Calculated properties

r2SCAN meta-GGA predicts that GeSi8C in R3m (at 8 GPa) has a computed band gap of 0.00 eV.
B1WC gives Na₂AsPS₄ in P1 a computed band gap of 2.51 eV.
vdW-DF-cx predicts that CdSb2 in I4122 has a computed band gap of 0.00 eV.
HSE06 hybrid DFT predicts that V₂Ta₃TiN₆ in R32 has a computed band gap of 0.00 eV.
PBEsol+SOC gives Mn5Pd in P4/mmm (remark: doubtful) a computed band gap of 0.00 eV.
DD-r2SCANH predicts that GaInAlBAs₄ in Pm has a computed band gap of 0.94 eV.
PBE0 gives CdAs₂ in I4₁22 (-3% equibiaxial strain in (001), other strain components zero) a computed band gap of 1.51 eV. In the lab, unstrained CdAs2 (I4122) shows a band gap of 1.0 eV (approximate value, crystalline).
HSE06+D3(BJ) predicts that TiZrHfSe₆ in P312 has a computed band gap of 0.37 eV.